First-principles data

Task: estimate the DFT (PBEsol) result for a (110) film of VIrCuGa (about 10 Å thick, with Au for the outermost Cu).
Answer: density of states within about 0.2 eV of the Fermi energy 0.777 states/eV per atom

Q: What does DFT-LDA give for a tetragonal RuIrCuAl(110) slab (space group P4mm) (10.1 Å thick film)?
A: The density of states within about 0.2 eV of the Fermi energy is 0.823 states/eV per atom.

Q: What does r2SCAN meta-GGA give for NdAlH6 (space group R-3m)?
A: The density of states within about 0.2 eV of the Fermi energy is 0.693 states/eV per atom, the near-EF spin polarization is 100 % and the max. atomic spin moment ms is 2.714 μB.

Task: estimate the AM05 result for tetragonal TiAu₂ (space group I4/mmm).
Answer: density of states within about 0.4 eV of the Fermi energy 0.756 states/eV per atom, near-EF spin polarization 15.93 % and max. atomic spin moment ms 0.220 μB

Q: What does r2SCAN+D3(BJ) give for a zinc substitutional on indium (site 2 of 4) in monoclinic ordered In₀.₅Ga₀.₅N (space group Cm) (1/8 substitution)?
A: The substitution energy is 1.34 eV.

Task: estimate the r2SCAN+SOC result for a germanium substitutional on gallium (site 1 of 3) in monoclinic Ca₃Ga₅ (space group P2₁/m) (1/20 substitution).
Answer: density of states within about 0.4 eV of the Fermi energy 0.264 states/eV per atom

Task: estimate the MACE-MPA-0+D3(BJ) (machine-learned potential) result for a neutral antimony-on-indium antisite defect (site 3 of 8) in monoclinic In₈P₆AsSb (space group Pm) (relative to the pure elements, supercell of 32 atoms).
Answer: formation energy E_f 1.12 eV

Q: What does r2SCAN meta-GGA give for a neutral Cl vacancy in a sheet of AgBrCl (36-atom cell)?
A: The density of states within about 0.4 eV of the Fermi energy is 0.749 states/eV per atom.